Calculated properties

| formula | space group | case | theory | remark | calculated energy band gap [eV] | experiment |
|---|---|---|---|---|---|---|
| Ru2AlSi | Fm-3m, cubic | -0.5% uniaxial deformation along [110] | DFT-PBEsol | - | 0.00 | - |
| Ca2PtIn | P4/mmm, tetragonal | - | DFT-HSE06 | doubtful: it relaxed to a cell whose proportions differ from the given one's by over 8% | 0.00 | - |
| Ta2AlW6Ti3 | Imm2, orthorhombic | - | HSEsol | - | 0.00 | - |
| Na6AgAuO2 | P-6m2, hexagonal | - | r²SCAN50 | - | 3.12 | - |
| In7AlN4P4 | P3m1, trigonal | - | M08-HX | - | 1.45 | - |
| YHf2 | R-3m, rhombohedral | - | DFT-HSE06 | - | 0.00 | - |
| SnGe2STe2 | P3m1, trigonal | at a pressure of 1 GPa | r²SCAN-L | - | 0.62 | - |
| PbS2 | Pnnm, orthorhombic | - | DFT-HSE06 | - | 1.18 | - |
| VTaRh6 | P4/mmm, tetragonal | - | DFT-r2SCAN | - | 0.00 | - |
| rutile GeO2 | P42/mnm | -2.25% biaxial strain in the (110) plane, other dimensions held | DFT-HSE06 | - | 4.47 | unstrained GeO2 (rutile, P42/mnm): band gap 4.68 eV |
| GeBi2Se4 | R-3m, rhombohedral | at a pressure of 1.5 GPa | DFT (LDA) | doubtful: the gap is so narrow that the bands may be crossed or inverted | 0.03 | - |
| BaMg5P4 | P-3m1, trigonal | +0.75% uniaxial deformation along [1-100] | DFT-PBEsol | - | 0.76 | - |
| Fe4Ag5 | I4/mmm | - | DFT-HSE06 | doubtful: it relaxed to a cell whose proportions differ from the given one's by over 8% | 0.00 | - |
| BaInGa2Ge | Imm2 | - | HSEsol | - | 0.00 | - |
| HfSn2S3Se3 | P3m1, trigonal | - | RS-DDH | - | 1.30 | - |
| TaWSe2Te2 | P3m1, trigonal | biaxially strained by +1% in the (0001) plane, cell otherwise fixed | DFT-HSE06 | - | 0.00 | - |